hybrid DFT (HSE06) predicts that a Si dangling bond (backed by three Si, a centre of the Pb family) near the interface of HfO2/SiO2 bilayer on Si(110) (0.8 Å deep in Si, interface 1, top SiO2/Si(110) interface) (remark: one site in one model; this method failed its lab check) has a (0/-1) charge transition level above the Si VBM of 0.90 eV, a (0/-1) charge transition level below the CBM of Si of 0.23 eV, a 0/-1 CTL referenced to the VBM of amorphous SiO2 of 4.44 eV, an E_CBM(a-SiO2) − ε(0/-1) of 3.03 eV, a 0/-1 CTL referenced to the VBM of amorphous HfO2 of 3.75 eV and an E_CBM(a-HfO2) − ε(0/-1) of 1.80 eV.